Within r2SCAN meta-GGA, UMn4Al8 in I4/mmm is found to have a formation energy of -0.31 eV/atom.
Mg3Al2Ge3 in Pnma was studied in r2SCAN meta-GGA, where its formation energy equals -0.13 eV/atom.
Ba7SnNb16O48 in Fmm2 was studied in r2SCANh, where its formation energy equals -3.03 eV/atom.
Within r2SCAN meta-GGA, Gd4SiTe3 in I4/mmm is found to have a formation energy of -1.42 eV/atom.